DFT results

When ZnPt2Sc (P4/mmm, tetragonal) is calculated with HSE06, the c13 is 100.9 GPa, the c33 is 333.1 GPa, the c44 is 62.77 GPa and the Poisson's ratio (Voigt–Reuss–Hill average) is 0.346.
We ran PBEsol on Sc2InN (R-3m) and found that its c13 is 48.88 GPa, its c33 is 209.7 GPa, its c44 is 61.09 GPa, its direction-averaged Drude plasma frequency is 4.393 eV, its intraband plasma energy for polarisation parallel to the basal plane is 5.042 eV and its free-carrier plasma energy in the c direction is 2.657 eV.
When Mn3Co4Ge2 (P-3m1) is calculated with PBEsol, the c13 is 102.5 GPa, the c33 is 384.5 GPa, the c44 is 77.31 GPa, the maximum local spin moment is 2.962 μ_B, the Poisson's ratio (Voigt–Reuss–Hill average) is 0.308 and the isotropic aggregate VP is 6.063 km/s.
When BaPbTe2 (R-3m) is calculated with PBEsol, the c13 is 31.28 GPa, the c33 is 54.90 GPa, the c44 is 33.41 GPa, the Poisson's ratio (Voigt–Reuss–Hill average) is 0.278, the isotropic aggregate VP is 3.113 km/s and the transverse acoustic velocity vT in polycrystalline form is 1.726 km/s.
When ZnCuIrZr (I-4m2, tetragonal) is calculated with PBEsol, the c13 is 166.0 GPa, the c33 is 236.2 GPa, the c44 is 70.22 GPa, the direction-averaged Drude plasma frequency is 3.128 eV, the intraband plasma energy for polarisation parallel to the basal plane is 3.291 eV and the free-carrier plasma energy in the c direction is 2.774 eV.
When Gd2AsO2 (I4/mmm, tetragonal) is calculated with PBEsol, the c13 is 36.01 GPa, the c33 is 131.0 GPa, the c44 is 15.87 GPa, the maximum local spin moment is 6.829 μ_B, the Poisson's ratio (Voigt–Reuss–Hill average) is 0.316 and the isotropic aggregate VP is 3.958 km/s.
When Ag2MgSiSe4 (I-4, tetragonal) is calculated with HISS, the c13 is 46.08 GPa, the c33 is 65.50 GPa, the c44 is 22.09 GPa, the Poisson's ratio (Voigt–Reuss–Hill average) is 0.357, the isotropic aggregate VP is 3.945 km/s and the transverse acoustic velocity vT in polycrystalline form is 1.859 km/s.
When In2Al2Sb3As (P-4m2) is calculated with PBEsol, the c13 is 39.42 GPa, the c33 is 74.76 GPa, the c44 is 33.61 GPa, the Poisson's ratio (Voigt–Reuss–Hill average) is 0.283, the estimated Vickers hardness (empirical correlation) is 3.946 GPa and the isotropic aggregate VP is 4.160 km/s.
We ran HSE06 on ScLaSe2 (P4/mmm, tetragonal) and found that its c13 is 23.75 GPa, its c33 is 185.6 GPa, its c44 is 11.15 GPa and its Poisson's ratio (Voigt–Reuss–Hill average) is 0.338.
When Mg2YN (R-3m) is calculated with PBEsol, the c13 is 20.64 GPa, the c33 is 87.26 GPa, the c44 is 13.40 GPa, the Poisson's ratio (Voigt–Reuss–Hill average) is 0.302, the isotropic aggregate VP is 5.213 km/s and the transverse acoustic velocity vT in polycrystalline form is 2.777 km/s.
When Ga2TeS (P63mc, hexagonal) is calculated with LDA, the c13 is 12.63 GPa, the c33 is 37.54 GPa, the c44 is 9.44 GPa and the Poisson's ratio (Voigt–Reuss–Hill average) is 0.256.
When Ti6CN5 (R32, rhombohedral) is calculated with PBEsol, the c13 is 89.51 GPa, the c33 is 741.2 GPa, the c44 is 83.26 GPa, the maximum local spin moment is 0.189 μ_B, the Poisson's ratio (Voigt–Reuss–Hill average) is 0.271 and the isotropic aggregate VP is 9.340 km/s.
We ran LDA on Li2ZrI6 (R-3) and found that its c13 is 9.77 GPa, its c33 is 33.85 GPa, its c44 is 10.10 GPa and its Poisson's ratio (Voigt–Reuss–Hill average) is 0.244.
When Zn3Pt (P-6m2, hexagonal) is calculated with PBEsol, the c13 is 100.0 GPa, the c33 is 210.8 GPa, the c44 is 45.41 GPa, the direction-averaged Drude plasma frequency is 7.002 eV, the intraband plasma energy for polarisation parallel to the basal plane is 6.443 eV and the free-carrier plasma energy in the c direction is 8.004 eV.
When NiFeRh4La2B2 (I4/mmm, tetragonal) is calculated with PBEsol, the c13 is 108.5 GPa, the c33 is 279.9 GPa, the c44 is 48.26 GPa, the maximum local spin moment is 1.577 μ_B, the Poisson's ratio (Voigt–Reuss–Hill average) is 0.334 and the isotropic aggregate VP is 5.196 km/s.
When CdNa2Cs2P2 (R-3m, rhombohedral) is calculated with PBEsol, the c13 is 11.93 GPa, the c33 is 25.95 GPa, the c44 is 3.75 GPa, the Poisson's ratio (Voigt–Reuss–Hill average) is 0.364, the isotropic aggregate VP is 2.626 km/s and the transverse acoustic velocity vT in polycrystalline form is 1.215 km/s.